Calculated properties

crystal & symmetry & system & theory & result \\
\hline
Rh$_{6}$Si$_{4}$Y & P-6m2 & platinum replacing rhodium (4-fold site), sublattice concentration 1/18 & SevenNet-l3i5 (machine-learned potential) & substitutional energy -0.06 eV \\
Ga$_{4}$Mn$_{3}$ & R-3m & neutral gallium vacancy (11-fold site), 28-atom host supercell & PBEsol+DMFT & highest long-lived on-site d-electron moment in the paramagnetic (PM) phase 2.970 μB; largest unscreened (instantaneous) d-shell local moment 3.251 μB \\